Calculated properties

compound; space group; system; theory; energy in RPBE above the mixture of its competing phases [meV per atom]
MoNb2Si2; P4/mbm, No. 127; compare: mixture; RPBE against the same mixture; 38
TiCo3; I4/mmm; compare: mixture; RPBE against the same mixture relaxed again; 13
As2PtY2; P63mc, No. 186; compare: mixture; RPBE against the same mixture relaxed again; 29
B8NTi5; R-3m, No. 166; compare: mixture; RPBE against the same mixture relaxed again; 28
BaK2Te2; P-3m1, No. 164; compare: mixture; RPBE against the same mixture; 52